[r2SCAN] AlSb (F-43m) with C on 1.56% of the Al sites (2.7×10²⁰ cm⁻³), periodic array of neutral dopants, at the undoped r2SCAN+rVV10 lattice, site symmetry -43m (remark: not checked against measurements): mean nearest-neighbour distance of carbon = 2.354 Å, displacement of the C atom from its ideal lattice site = 0.00 Å, average bond length of the replaced host atom before doping = 2.667 Å